DFT results

Task: estimate the ωB97X-D3(BJ) result for the product complex of the gas-phase ligand exchange IrCl3 + AlH(CH3)2 → IrHCl2 + Al(CH3)2Cl (triplet).
Answer: entropy with respect to the infinitely separated reactants (298 K, 1 bar) -189.3 J/(mol K), d(Ir–Al) of the additional bond between the reactants 2.53 Å, order of the additional iridium-aluminum bond between the two reacting species from Mayer analysis 0.28, d(Ir–C) of the additional bond between the reactants 2.15 Å, order of the additional iridium-carbon bond between the two reacting species from Mayer analysis 0.63 and d(Cl–Al) of the additional bond between the reactants 2.19 Å

Q: What does ωB97M-V//ωB97X-D3(BJ) give for gaseous Mo(CO)(NO) (name: carbonyl(nitrosyl)molybdenum) (remark: spin-contaminated)?
A: The Mo-centred 5s character of the orbital holding the additional electron in the structurally relaxed anion is 65 %, the Mo-centred 4d character of the orbital holding the additional electron in the structurally relaxed anion is 8 %, the weight of the relaxed anion's excess-electron orbital outside the span of the occupied free-atom shells is 20 % and the RMS orbital radius of the additional electron in the relaxed negative ion is 2.3 Å.

Task: estimate the rev-vdW-DF2 result for a bilayer of GaSe-type GaInS2 (S-Ga-In-S from the bottom) on SnSe2 in AbC BaaB stacking (stacking sequence read from the bottom up, capital letters denote anions, lattice-matched by strain) (remark: not checked against measurements).
Answer: electrostatic potential difference (vacuum above minus vacuum below) -302.5 mV, interlayer shear phonon frequency with the layers treated as rigid 15.0 cm-1 and rigid-layer breathing mode frequency 26.1 cm-1

Q: What does RPBE//rev-vdW-DF2 give for AlH(CH₃)₂* → Al(CH₃)₂* + H* on NiAl(110), Al/Ni termination, 2.4 OCH(CH3)CH2NMe2 per nm² precoverage (1.64 nm² cell, dmap: 1-dimethylamino-2-propoxide) (remark: the layer has a lower arrangement that the search missed; only an estimate, as no saddle converged; it binds differently on the clean surface; the clean surface's cell may differ in width)?
A: The difference in gas-referenced transition-state energy between the covered and clean surfaces (covered − clean) is 0.58 eV.

Q: What does HSE06 on r2SCAN geometries give for 4H-SiC (P63mc) doped with thallium to 3.0×10²¹ cm⁻³ (6.25% of the carbon sites) (neutral dopant in a periodic supercell, hexagonal site with 4 Si neighbors, undoped r2SCAN lattice parameters, 3m site symmetry, without SOC) (remark: not checked against measurements)?
A: The calculated forbidden energy gap of the dopant-free host is 3.137 eV.

Q: What does DD-PBE0 give for O interstitial in 1:4:1 (In:Ga:Zn) amorphous In-Ga-Zn oxide (per-site values, averaged) (remark: a learned potential made the glass; not checked against measurements; it may sooner change its charge at some sites; a lower hop is often missed)?
A: The lowest single-hop barrier (charge -2, the spare oxide ion moves on) is 0.90 eV.

Q: What does LC-ωPBE-D3(BJ)/SMD//B3LYP-D4 give for the scission of the Si-N bond of Si(NH₂)₂F-N(SiH₃)₂ (a Si3N4 model cluster) by H₂PO₄⁻ in aqueous solution (with 3 extra explicit water molecules and 1 M etchant, via an associative route) (remark: this method missed its lab check; in ωB97M-V/SMD it lies below a neighboring minimum, so is no barrier from that side)?
A: The G_rel of the 4th TS (H transfer, 25 °C, zero at separated reactants) is -37.6 kJ/mol.

Task: estimate the r²SCAN result for the complex formed by hafnium on the aluminum site and hafnium on the aluminum site (Hf(Al)–Hf(Al)) in α-Al₂O₃ [R3̄c, rhombohedral] (ground-state structure at each charge state q) (remark: the spin is unsure; its two charges lie on unlike sites or axes; not checked against measurements).
Answer: (0/1+) thermodynamic transition level above the valence band edge 5.28 eV, pressure coefficient of ε(+1/0) − E_V 13 meV/GPa and pressure coefficient of the (+1/0) transition level relative to the conduction band, as depth below the CBM 37 meV/GPa

Q: What does r²SCAN give for tantalum on the indium site (Ta(In)) in InP (ground-state structure at each charge state q)?
A: The (0/1+) thermodynamic transition level above the valence band edge is 0.71 eV, the pressure coefficient of ε(+1/0) − E_V is -10 meV/GPa and the pressure coefficient of the (+1/0) transition level relative to the conduction band, as depth below the CBM is 96 meV/GPa.

Q: What does r2SCAN-D4/SMD//B3LYP-D4 give for water attack on the SiN_x model cluster Si(OH)₃-NHSiH₃ in the aqueous phase with rupture of the Si–N bond (extra explicit H2O: 4, medium: pure water, mechanism: associative) (remark: this method missed its lab check)?
A: The reactant-complex free energy at 25 °C, referenced to the free reactants is 6.9 kJ/mol, the first transition-state free energy referenced to the reactants at infinite separation (silicon–oxygen bond formation, 25 °C) is 68.4 kJ/mol, the G_rel of the 1st intermediate (adduct, T = 25 °C, referenced to separated reactants) is 63.4 kJ/mol, the relative Gibbs energy of the adduct INT2 (25 °C, separated reactants as zero) is 68.0 kJ/mol, the Gibbs free energy of the third intermediate (adduct) relative to the separated reactants at 25 °C is 21.7 kJ/mol and the Gibbs free energy of the fourth transition state (Si-N bond cleavage) relative to the separated reactants at 25 °C is 24.1 kJ/mol.

Q: What does r2SCAN on r2SCAN+rVV10 geometries give for a surface O atom (bonded to 3 Zr, and to Si of the adsorbate; 0.8 Å below the adsorbate-free surface's top heavy atom) beside intact adsorbed Si(nPr)(OMe)3 on ZrO₂(1̄11) (monoclinic, hydroxylated, bridging OH at 4.5 nm⁻²) (θ = 0.75 nm⁻²) (remark: a bond of the surface opens)?
A: The Bader atomic charge q(O) in the electronic ground state is -1.47 e and the Bader atomic charge q(O) in the core-hole final state, hole charge counted is -0.88 e.

Task: estimate the r2SCAN+rVV10 result for the reaction O-H* + O-In(OH)2* → (O)2In(OH)* + H2O (condensation; following O-H* + InMe3 → O-InMe2* + CH4 and then O-InMe2* + H2O → O-InMe(OH)* + CH4 and then O-InMe(OH)* + H2O → O-In(OH)2* + CH4; the grafted In is bonded to one O and one OH of the surface) on amorphous SiO2 with 4.1 OH per nm² (1.45 nm² cell) (remark: one patch of a glass that a learned potential made).
Answer: saddle-point distance R(H···O) of the bond formed in the reaction 1.20 Å, TS bond length of the scissile O-H bond 1.22 Å, TS bond length of the scissile In-O bond 2.14 Å and lower bound on the imaginary frequency of the transition state 780 cm-1

Q: What does HSE06 ΔSCF on r2SCAN geometries give for the complex formed by aluminum on the silicon site and chlorine on the carbon site (Al(Si)–Cl(C)) in 4H-SiC (4H polytype, charge -2, on the C site with 4 Si at 1.88 to 1.90 Å and the Si site with 4 C at 1.88 to 1.89 Å, atom: Al with 3 C at 1.92 to 1.93 Å and 1 Cl at 2.23 Å, part of the defect) (remark: such values missed their lab check, which had only other elements)?
A: The Al 2p core-level shift with respect to Al_Si in the -1 charge state is 0.72 eV.

Task: estimate the PBEsol result for an open-type step running in the [112̄] direction on the (111) facet with nitrogen termination of TiN [Fm3̄m, cubic] (1 ML high, unreconstructed) (remark: not checked against measurements; may include a rearrangement that the flat terrace's cell can't make; the unreconstructed terrace may be unstable against steps; fitted to a few narrow terraces).
Answer: prefactor A of the repulsive energy per unit length A/w² between steps a distance w apart 3265 meV Å

Q: What does PBEsol on r2SCAN+rVV10 geometries give for a substrate-free TiO₂ film (tetragonal rutile, P42/mnm) with (110) orientation and 6 layers of cations (2×1 cell with bare faces: 1 Y substituted for Ti, 1 H_i, 38 Å² cell, dopant layer = 2nd cation layer from the surface) (remark: not checked against measurements)?
A: The solution energy (taking up bixbyite Y2O3 and H2O and giving off rutile TiO2) is 0.498 eV per Y and the doping-induced change in the vacuum level difference (dopant-side surface minus opposite surface) is 0.22 eV.

Task: estimate the optB88-vdW//rev-vdW-DF2 result for AlH₃(N(CH₃)₃) surface species on Al/Ru-terminated RuAl(110) (remark: the same calculation in rev-vdW-DF2 missed its lab check on binding energies).
Answer: Gibbs free energy change on adsorption (harmonic) at 200 °C and 10 Pa -2.29 eV, Gibbs free energy change on adsorption (harmonic) at 300 °C and 10 Pa -2.03 eV and Gibbs free energy change on adsorption (harmonic) at 400 °C and 10 Pa -1.77 eV

Task: estimate the r²SCAN result for P occupying Si sites at the coincidence-lattice interface of tetragonal MoSi₂(110) against Ti-terminated TiN(111) (most open Si site, solute density 1/0.71 nm⁻², coincidence cell 4:9, twist 0.1°, ε(TiN) = 0.9%, 0.6%) (remark: not checked against measurements; an idealized interface, with no sites tried inside the TiN).
Answer: E_seg relative to a substitutional site in bulk MoSi₂ (negative if bound) -0.16 eV

Q: What does rev-vdW-DF2 give for Zr on Mo's site beside an adatom of H in free-standing monolayer 2H-MoSe2 (remark: the same atoms are lower as another defect; such values missed their lab check)?
A: The (1-/0) thermodynamic transition level above the valence band edge is 0.49 eV, the (1-/0) thermodynamic transition level below the conduction band edge is 1.01 eV and the defect level ε(0/-1) with respect to the vacuum level is -5.05 eV.

Q: What does transition-state theory on RPBE//r2SCAN+rVV10 give for the reaction N2H4 → NH2* + NH2* (dissociative adsorption) on Pd(111) surface, no adsorbates or surface termination groups (lateral cell area of 1.05 nm²) (remark: r2SCAN+rVV10 missed its lab check on barriers; its electronic state is in doubt)?
A: The log10 of the rate coefficient in s⁻¹ for crossing the barrier out of the adsorbed state at 100 °C is 0.8, the log10 of the rate coefficient in s⁻¹ for crossing the barrier out of the adsorbed state at 200 °C is 3.3, the log10 of the rate coefficient in s⁻¹ for crossing the barrier out of the adsorbed state at 300 °C is 5.0 and the log10 of the rate coefficient in s⁻¹ for crossing the barrier out of the adsorbed state at 400 °C is 6.2.

Q: What does HSE06 on r2SCAN geometries give for an O atom (bonded to 1 In and 2 Ga; 3.68 Å from the defect) at an O vacancy (charge 0; the missing O was bonded to 3 In and 1 Ga; nearest metals Ga at 1.6 Å, In at 2.1 Å, In at 2.3 Å, In at 2.6 Å and In at 3.2 Å) in In-Ga-O in the amorphous phase (In:Ga at. ratio 1:1) (remark: such values missed their lab check; a learned potential made the glass)?
A: The ¹⁷O quadrupolar coupling constant C_Q is 5.89 MHz.

Task: estimate the DD-r2SCAN result for the complex formed by bismuth at a substitutional site and carbon at a substitutional site (Bi(Si)–C(Si)) in Si (total magnetic moment 1 μB for q = 0 and 0 μB for q = -1) (remark: such values missed their lab check).
Answer: E_opt (vertical), electron photoionization to the conduction band from charge -1 0.30 eV, vertical emission energy for radiative hole capture at charge state -1 0.85 eV and vertical valence-band-to-defect transition energy, initial charge 0 1.11 eV

Q: What does RPBE on r2SCAN geometries give for Sb_Ta substitutional defect in amorphous Ru₅₀Ta₅₀ (mean across local environments, one per site) (remark: not checked against measurements; a learned potential made the glass; only 2 sites gave a value; sites were chosen for an easy hop of the host's atom)?
A: The migration barrier into a neighboring Ta vacancy is 0.39 eV.

Q: What does harmonic transition-state theory on optB88-vdW//rev-vdW-DF2 give for SiH₃CH₃* dissociation to SiH₂CH₃* and H* on N(CH₃)₂-precovered (3.7 nm⁻²), Si-terminated C54-TiSi₂(111) (lateral cell area: 1.36 nm²) (remark: the same calculation in rev-vdW-DF2 missed its lab check on clean surfaces' barriers; the barrier may be too high, as the path starts above the reactants' lowest state; the layer rearranges into a higher form than its reference, and a lower one may exist)?
A: The log10(k_f/s⁻¹) at 200 °C is 3.2, the log10(k_f/s⁻¹) at 300 °C is 4.5, the log10(k_f/s⁻¹) at 400 °C is 5.4, the 300 °C reverse rate constant per site at unit coverages, log10(k/s⁻¹) is 6.0 and the log10 of the reactive uptake coefficient at 300 °C, excluding site blocking by the layer is -7.2.

Task: estimate the r2SCAN+rVV10//rev-vdW-DF2 result for the gas–solid reaction ScBr₃(g) + 5/2 SiH₂Cl₂(g) → ScSi(s) + 3/2 SiBr₂(g) + 5 HCl(g), written per ScBr₃ molecule (remark: this method missed its lab check, putting depositions too far uphill).
Answer: electronic energy of reaction 6.91 eV, reaction Gibbs energy at 200 °C with all gaseous species at partial pressures of 1 bar 5.03 eV, reaction Gibbs energy at 300 °C with all gaseous species at partial pressures of 1 bar 4.66 eV and reaction Gibbs energy at 400 °C with all gaseous species at partial pressures of 1 bar 4.30 eV